Relaxed structures from a DFT study of interstitial Cu at the Al core of the perfect 60° dislocation in AlAs (F-43m)

They can include metastable forms and reference structures, such as a clean host or a free molecule. Learned potentials proposed many of the starting structures, and made any amorphous part.

The defect in the dipole's cell (Al288As288Cu, net moment 1 μB), relaxed in r2SCAN:
577
Lattice="18.933 -19.7561 -0.9002 22.6942 19.7561 0.4501 0 0 16.0645" pbc="T T T"
Al 26.991 0.531 -0.263
As 24.78 -0.423 -0.237
As 23.012 -3.703 -0.015
Al 18.323 -2.872 -0.026
Al 25.316 -2.851 -0.008
As 20.88 -6.99 0.147
Al 23.188 -6.165 0.119
As 16.084 -3.748 0.068
As 30.337 -3.402 0.135
As 20.673 -16.871 0.209
Al 23.045 -16.034 0.206
As 23.207 -13.564 0.229
Al 25.567 -12.767 0.24
As 25.621 -10.273 0.213
Al 20.939 -9.453 0.211
Al 27.962 -9.431 0.248
As 27.969 -6.909 0.177
Al 16.262 -6.191 0.218
Al 30.298 -5.966 0.236
Al 16.129 -16.053 0.26
As 16.286 -13.599 0.325
Al 18.592 -12.749 0.261
As 18.633 -10.29 0.263
Al 14.066 -9.493 0.388
As 14.006 -7.066 0.396
Al 11.625 -3.012 0.425
Al 32.876 -2.746 0.438
As 11.119 -0.632 0.352
As 11.779 -10.312 0.514
Al 9.461 -6.378 0.625
As 40.5 -0.44 0.607
As 33.515 -0.342 0.608
Al 35.934 0.44 0.607
As 7.142 -7.064 0.736
As 9.451 -3.994 0.753
As 36.511 2.852 0.773
Al 5.17 -2.843 0.889
Al 32.177 3.921 0.946
Al 34.483 7.032 0.9
As 32.169 6.325 1.005
As 5.75 -0.428 1.082
Al 8.188 0.34 1.08
Al 1.237 0.449 1.051
As 8.856 2.761 1.131
As 29.909 3.133 1.131
Al 29.845 10.279 1.115
Al 11.356 3.468 1.247
As 11.33 6.019 1.228
Al 27.575 7.09 1.207
As 13.67 9.471 1.236
As 27.54 9.51 1.219
As 25.319 6.201 1.324
Al 13.659 6.944 1.295
As 20.683 9.45 1.334
Al 16.022 10.278 1.307
Al 22.991 10.292 1.309
As 16.094 12.764 1.308
As 23.05 12.75 1.333
Al 18.455 13.569 1.347
Al 25.359 13.605 1.295
As 16.244 2.849 1.429
Al 25.44 3.759 1.4
As 18.409 6.157 1.373
Al 20.719 6.987 1.37
As 18.666 16.034 1.404
As 25.542 16.06 1.372
Al 21.044 16.884 1.412
As 14.409 -0.525 1.524
As 23.202 2.867 1.484
Al 18.554 3.69 1.464
Al 16.65 0.395 1.632
As 21.335 -0.436 1.728
Al 23.592 0.428 1.727
As 28.24 -0.356 1.756
As 19.51 -3.713 2.004
As 26.611 -3.646 2.038
Al 21.788 -2.874 1.965
Al 30.231 0.922 2.014
As 24.398 -6.972 2.142
Al 19.7 -6.168 2.147
Al 14.912 -2.914 2.057
Al 28.953 -2.749 2.089
Al 19.551 -16.034 2.22
Al 22.054 -12.739 2.237
As 22.106 -10.27 2.221
Al 24.435 -9.451 2.212
As 17.42 -7.014 2.226
Al 26.723 -6.126 2.164
As 17.216 -16.902 2.254
As 19.725 -13.574 2.262
Al 15.188 -12.745 2.348
As 29.123 -10.315 2.271
Al 17.489 -9.463 2.276
As 31.477 -6.874 2.265
As 15.203 -10.307 2.381
Al 12.861 -6.269 2.421
Al 33.862 -6.13 2.403
As 12.737 -3.851 2.415
As 34.031 -3.649 2.441
Al 10.63 -9.54 2.544
Al 36.47 -2.864 2.508
As 10.603 -7.137 2.608
As 37.02 -0.439 2.598
Al 39.402 0.424 2.606
Al 32.647 0.683 2.71
Al 6.055 -6.22 2.768
Al 8.448 -3.105 2.799
Al 35.51 3.778 2.805
As 6.136 -3.785 2.873
As 33.221 3.05 2.93
As 35.589 6.204 2.889
Al 31.032 7.095 3.039
As 9.015 -0.732 3.103
As 2.311 -0.411 3.051
Al 4.688 0.443 3.086
As 5.248 2.875 3.111
Al 7.68 3.632 3.136
As 30.998 9.504 3.1
Al 28.774 3.916 3.164
As 7.789 6.127 3.154
As 28.735 6.322 3.199
Al 10.161 6.91 3.218
Al 12.505 10.346 3.227
Al 26.417 10.307 3.249
As 12.659 2.735 3.286
As 14.879 6.138 3.325
Al 24.171 7.017 3.336
As 17.193 9.448 3.323
As 24.126 9.466 3.313
Al 19.524 10.272 3.34
As 26.446 12.747 3.29
Al 21.927 13.58 3.348
Al 13.128 0.268 3.432
As 26.603 2.915 3.402
Al 14.984 3.649 3.398
As 21.888 6.165 3.385
Al 17.212 6.97 3.367
As 19.596 12.739 3.352
As 22.139 16.038 3.41
Al 24.478 16.916 3.392
As 19.76 2.864 3.497
Al 22.041 3.709 3.478
As 17.871 -0.438 3.686
Al 20.138 0.417 3.697
Al 27.035 0.501 3.721
As 24.81 -0.427 3.766
As 23.016 -3.702 4.001
Al 18.323 -2.871 3.99
Al 25.323 -2.859 4.007
Al 23.187 -6.165 4.136
As 16.084 -3.748 4.085
As 20.669 -16.871 4.22
Al 23.043 -16.035 4.219
As 23.206 -13.565 4.244
As 25.62 -10.274 4.229
Al 20.939 -9.452 4.228
As 20.88 -6.989 4.163
As 27.97 -6.911 4.192
Al 16.263 -6.191 4.235
Al 30.306 -5.98 4.249
As 30.353 -3.414 4.16
Al 16.137 -16.053 4.277
As 16.289 -13.598 4.342
Al 25.565 -12.769 4.255
Al 18.594 -12.748 4.277
As 18.633 -10.289 4.279
Al 27.962 -9.434 4.262
Al 14.067 -9.492 4.404
As 14.007 -7.065 4.412
Al 11.624 -3.014 4.442
Al 32.903 -2.762 4.445
As 11.118 -0.634 4.368
As 11.78 -10.31 4.532
Al 9.46 -6.381 4.642
As 40.492 -0.437 4.6
Al 35.989 0.432 4.628
As 33.606 -0.371 4.667
As 7.142 -7.071 4.753
As 9.449 -3.996 4.77
As 36.524 2.852 4.792
Al 5.171 -2.842 4.904
Al 34.485 7.034 4.918
Al 32.183 3.933 4.974
As 32.169 6.334 5.029
As 5.752 -0.428 5.097
Al 8.189 0.34 5.096
Al 1.233 0.449 5.057
As 8.856 2.76 5.147
As 29.919 3.116 5.146
Al 29.846 10.271 5.133
As 11.329 6.017 5.245
Al 27.594 7.054 5.242
As 27.548 9.483 5.243
Al 11.356 3.467 5.263
As 25.327 6.191 5.339
Al 13.659 6.942 5.313
As 13.67 9.465 5.254
As 20.68 9.451 5.349
Al 16.019 10.28 5.321
Al 22.988 10.293 5.326
As 16.089 12.767 5.314
As 23.05 12.751 5.348
Al 25.357 13.61 5.308
As 16.24 2.849 5.445
Al 25.464 3.748 5.411
As 18.406 6.157 5.388
Al 20.715 6.988 5.385
Al 18.451 13.569 5.359
As 18.66 16.034 5.409
As 25.542 16.063 5.385
Al 21.039 16.886 5.422
As 14.406 -0.526 5.54
As 23.219 2.864 5.498
Al 18.55 3.69 5.479
Al 16.646 0.395 5.647
As 21.349 -0.434 5.739
Al 23.613 0.426 5.736
As 28.254 -0.36 5.772
As 19.511 -3.711 6.019
Al 21.789 -2.873 5.98
Al 30.266 0.895 6.009
As 26.615 -3.648 6.056
Al 14.911 -2.915 6.073
Al 28.959 -2.752 6.103
Al 19.559 -16.032 6.237
As 22.108 -10.269 6.238
Al 24.437 -9.45 6.228
As 17.421 -7.013 6.243
As 24.4 -6.972 6.158
Al 19.701 -6.167 6.164
Al 26.725 -6.127 6.178
As 17.228 -16.9 6.271
As 19.728 -13.572 6.278
Al 22.057 -12.738 6.253
As 29.123 -10.316 6.287
Al 17.49 -9.462 6.293
As 31.48 -6.878 6.285
Al 15.191 -12.744 6.364
As 15.204 -10.306 6.398
Al 12.86 -6.271 6.437
Al 33.866 -6.139 6.417
As 12.736 -3.853 6.431
As 34.041 -3.661 6.458
Al 36.482 -2.871 6.523
Al 10.628 -9.544 6.562
As 10.601 -7.141 6.625
As 37.075 -0.452 6.609
Al 39.438 0.423 6.62
Al 32.677 0.686 6.708
Al 6.054 -6.218 6.782
Al 8.447 -3.105 6.815
Al 35.517 3.78 6.819
As 6.135 -3.784 6.889
As 35.591 6.206 6.907
As 33.228 3.053 6.954
As 9.014 -0.731 7.12
As 2.31 -0.409 7.059
Al 4.687 0.444 7.099
As 5.248 2.876 7.125
Al 31.03 7.086 7.066
As 30.996 9.496 7.121
Al 7.679 3.633 7.151
Al 28.822 3.827 7.248
As 7.789 6.127 7.169
As 28.755 6.254 7.234
Al 10.161 6.911 7.234
Al 12.506 10.344 7.244
As 12.658 2.735 7.303
As 14.878 6.139 7.343
Al 24.17 7.011 7.347
As 17.192 9.449 7.336
As 24.125 9.462 7.325
Al 26.411 10.316 7.253
As 26.442 12.754 7.3
Al 13.127 0.268 7.449
As 26.611 2.913 7.427
Al 14.983 3.649 7.415
As 21.885 6.164 7.396
Al 17.211 6.971 7.383
Al 19.523 10.272 7.356
As 19.596 12.739 7.363
Al 21.927 13.582 7.362
As 22.14 16.041 7.42
Al 24.479 16.918 7.405
As 19.76 2.863 7.508
Al 22.041 3.707 7.487
As 17.871 -0.439 7.697
Al 20.138 0.416 7.705
Al 27.042 0.506 7.739
As 24.816 -0.427 7.78
As 23.014 -3.702 8.016
Al 18.322 -2.872 8.005
Al 25.319 -2.859 8.02
As 16.084 -3.749 8.1
As 20.677 -16.869 8.236
Al 23.048 -16.033 8.235
As 25.622 -10.272 8.245
Al 20.941 -9.452 8.244
As 20.881 -6.989 8.18
As 27.972 -6.908 8.208
Al 23.189 -6.165 8.152
As 30.352 -3.407 8.181
Al 16.148 -16.049 8.293
As 23.209 -13.563 8.26
Al 25.568 -12.766 8.271
Al 18.598 -12.746 8.294
As 18.635 -10.288 8.295
Al 27.963 -9.43 8.277
Al 16.261 -6.193 8.25
Al 30.304 -5.971 8.26
As 16.293 -13.596 8.358
Al 14.063 -9.496 8.42
As 14.005 -7.069 8.428
As 11.117 -0.633 8.386
As 11.776 -10.319 8.549
Al 11.623 -3.013 8.458
Al 32.903 -2.775 8.455
As 33.675 -0.399 8.626
As 40.517 -0.439 8.617
Al 36.048 0.433 8.623
Al 9.46 -6.379 8.658
As 7.141 -7.066 8.767
As 9.45 -3.995 8.786
As 36.533 2.857 8.806
Al 5.168 -2.841 8.92
Al 34.478 7.024 8.936
Al 32.17 3.904 8.998
As 5.747 -0.426 9.114
Al 8.186 0.341 9.113
Al 1.248 0.45 9.074
As 32.163 6.309 9.053
Al 29.843 10.278 9.146
As 8.855 2.762 9.163
Al 27.577 7.079 9.227
As 27.54 9.502 9.242
As 29.967 2.961 9.25
Al 11.356 3.468 9.28
As 11.329 6.02 9.262
As 25.322 6.186 9.349
Al 13.659 6.944 9.332
As 13.67 9.471 9.274
Al 16.023 10.275 9.337
Al 22.988 10.293 9.339
As 16.097 12.76 9.327
Al 25.355 13.61 9.323
Al 25.454 3.739 9.432
As 18.407 6.157 9.403
Al 20.717 6.987 9.4
As 20.68 9.451 9.365
As 23.048 12.753 9.363
Al 18.458 13.566 9.374
As 18.676 16.03 9.421
As 25.539 16.065 9.402
Al 21.052 16.886 9.437
As 16.242 2.848 9.46
As 23.207 2.863 9.507
Al 18.552 3.69 9.493
As 14.409 -0.525 9.556
As 21.337 -0.438 9.747
Al 16.65 0.395 9.662
Al 23.596 0.424 9.74
As 28.23 -0.345 9.793
As 19.509 -3.714 10.035
Al 21.787 -2.875 9.995
As 26.602 -3.647 10.07
Al 14.912 -2.914 10.088
Al 28.925 -2.711 10.093
Al 24.439 -9.448 10.244
As 24.402 -6.971 10.176
Al 19.699 -6.169 10.18
Al 26.725 -6.12 10.192
As 17.238 -16.896 10.287
Al 19.568 -16.03 10.253
As 19.732 -13.57 10.295
Al 22.06 -12.736 10.27
As 22.11 -10.268 10.254
As 29.125 -10.306 10.304
Al 17.488 -9.464 10.308
As 17.419 -7.015 10.258
As 31.489 -6.854 10.297
Al 15.189 -12.747 10.379
As 15.201 -10.309 10.414
Al 33.885 -6.147 10.431
As 12.736 -3.851 10.447
Al 30.249 0.779 10.423
Al 12.861 -6.27 10.453
As 34.073 -3.672 10.451
Al 36.508 -2.872 10.534
Al 10.628 -9.541 10.577
As 10.602 -7.138 10.641
As 37.109 -0.454 10.615
Al 39.465 0.425 10.634
Al 32.896 0.649 10.674
Al 6.053 -6.217 10.798
Al 8.447 -3.104 10.831
Al 35.522 3.772 10.836
As 6.134 -3.782 10.905
As 35.587 6.198 10.923
As 33.222 3.039 10.983
As 9.014 -0.73 11.136
As 2.308 -0.407 11.085
Al 4.686 0.445 11.12
As 5.249 2.877 11.143
Al 31.019 7.098 11.074
As 30.995 9.507 11.133
Al 7.68 3.635 11.168
Al 28.776 3.914 11.186
As 7.791 6.131 11.186
As 28.723 6.323 11.219
As 12.66 2.735 11.319
Al 10.162 6.915 11.252
As 24.125 9.464 11.34
Al 26.412 10.314 11.268
Al 12.507 10.352 11.265
As 26.443 12.753 11.316
As 26.604 2.899 11.434
Al 14.985 3.648 11.431
As 14.88 6.138 11.359
As 21.886 6.163 11.412
Al 17.213 6.97 11.4
Al 24.17 7.013 11.359
As 17.194 9.449 11.355
Al 19.525 10.272 11.373
As 19.596 12.74 11.384
Al 21.927 13.583 11.381
As 22.137 16.043 11.442
Al 24.477 16.919 11.425
Al 13.129 0.268 11.465
As 19.758 2.863 11.524
Al 22.039 3.706 11.502
As 17.873 -0.439 11.715
Al 20.141 0.415 11.722
As 24.763 -0.434 11.79
Al 26.99 0.469 11.758
As 23.008 -3.707 12.033
Al 18.323 -2.872 12.021
Al 25.31 -2.857 12.038
As 16.084 -3.748 12.116
Cu 31.369 -0.73 12.07
As 20.879 -6.991 12.195
As 27.991 -6.87 12.226
Al 23.186 -6.168 12.168
As 30.357 -3.224 12.18
As 20.675 -16.869 12.257
Al 16.164 -16.038 12.311
Al 23.049 -16.031 12.254
As 23.212 -13.559 12.277
Al 25.573 -12.759 12.288
Al 18.601 -12.743 12.31
As 18.635 -10.287 12.311
As 25.631 -10.26 12.261
Al 20.94 -9.452 12.26
Al 27.976 -9.413 12.296
Al 16.262 -6.192 12.267
Al 30.34 -5.946 12.28
As 16.297 -13.589 12.374
Al 14.066 -9.493 12.437
As 14.006 -7.066 12.444
As 11.118 -0.633 12.4
Al 11.624 -3.012 12.473
Al 33.04 -2.775 12.475
As 11.779 -10.311 12.563
Al 36.151 0.463 12.642
Al 9.46 -6.379 12.674
As 33.799 -0.408 12.715
As 40.498 -0.434 12.654
As 7.141 -7.065 12.783
As 9.45 -3.994 12.802
As 36.551 2.88 12.826
Al 5.169 -2.841 12.937
Al 32.154 3.936 13.018
Al 34.481 7.033 12.951
As 5.749 -0.426 13.131
Al 8.188 0.342 13.129
Al 1.239 0.45 13.1
As 32.164 6.337 13.057
As 8.856 2.762 13.18
As 29.88 3.174 13.192
Al 29.843 10.279 13.163
Al 11.357 3.468 13.296
As 11.331 6.02 13.277
Al 13.661 6.943 13.346
Al 27.575 7.082 13.252
As 13.673 9.469 13.288
As 27.539 9.504 13.264
Al 25.357 13.61 13.34
Al 25.449 3.746 13.429
As 18.408 6.156 13.42
As 25.319 6.191 13.364
Al 20.718 6.987 13.416
As 20.682 9.45 13.381
Al 16.024 10.278 13.356
Al 22.99 10.293 13.355
As 16.095 12.765 13.354
As 23.049 12.752 13.38
Al 18.457 13.569 13.396
As 25.54 16.064 13.419
As 16.243 2.848 13.477
As 23.205 2.864 13.525
Al 18.553 3.689 13.51
As 18.666 16.036 13.452
Al 21.046 16.888 13.46
As 14.41 -0.525 13.572
Al 30.215 0.81 13.566
Al 16.65 0.394 13.679
As 21.335 -0.437 13.772
Al 23.594 0.426 13.77
As 28.133 -0.328 13.85
Al 21.786 -2.875 14.013
As 19.508 -3.714 14.052
As 26.603 -3.644 14.087
Al 14.912 -2.914 14.105
Al 28.917 -2.677 14.145
As 24.402 -6.971 14.189
Al 19.699 -6.169 14.196
Al 26.724 -6.117 14.216
As 17.23 -16.898 14.31
Al 19.562 -16.031 14.273
As 19.73 -13.571 14.311
Al 22.058 -12.737 14.286
As 22.109 -10.269 14.27
As 29.124 -10.308 14.319
Al 17.487 -9.465 14.325
Al 24.438 -9.448 14.261
As 17.419 -7.015 14.274
As 31.483 -6.855 14.32
Al 15.183 -12.751 14.396
As 15.2 -10.312 14.43
Al 12.861 -6.269 14.469
Al 33.875 -6.14 14.459
As 12.736 -3.851 14.463
As 34.05 -3.664 14.528
Al 10.628 -9.54 14.593
Al 36.487 -2.866 14.565
Al 32.583 0.638 14.627
As 10.602 -7.137 14.657
As 37.06 -0.444 14.686
Al 39.433 0.426 14.676
Al 6.054 -6.217 14.814
Al 8.448 -3.104 14.847
As 6.135 -3.782 14.921
Al 35.487 3.761 14.852
As 35.582 6.191 14.935
As 33.197 3.004 14.964
As 2.308 -0.41 15.103
Al 4.686 0.444 15.136
Al 31.021 7.098 15.091
As 30.995 9.507 15.15
As 9.015 -0.73 15.152
As 5.248 2.876 15.16
Al 7.68 3.634 15.184
Al 28.753 3.909 15.226
As 7.79 6.13 15.202
As 28.726 6.321 15.249
As 12.661 2.735 15.335
Al 10.162 6.914 15.266
Al 26.412 10.317 15.287
Al 12.505 10.351 15.273
As 26.443 12.755 15.333
Al 14.986 3.648 15.447
As 14.881 6.138 15.375
As 21.886 6.164 15.43
Al 17.214 6.97 15.416
Al 24.17 7.013 15.377
As 17.195 9.449 15.373
As 24.126 9.464 15.357
Al 19.526 10.272 15.39
As 19.598 12.74 15.401
Al 21.929 13.581 15.397
Al 24.478 16.916 15.442
Al 13.129 0.268 15.481
As 19.759 2.863 15.542
As 26.575 2.933 15.461
Al 22.04 3.708 15.52
As 22.138 16.041 15.459
As 17.871 -0.439 15.733
Al 20.138 0.416 15.743
